vdW-DF2 run on KLaHfZrO6 (Cm, No. 8) finished: volume = 20.0 Å³/atom
PET-OMat-S (machine-learned potential) run on Ta4Mo5 (Fmmm, No. 69) finished: volume = 16.8 Å³/atom
HSE run on Ag2HgSiS4 (Pmn21, No. 31) finished: volume = 22.6 Å³/atom
PET-OMat-S (machine-learned potential) run on Mn2Hf2ZrS8 (C2, No. 5) finished: volume = 21.6 Å³/atom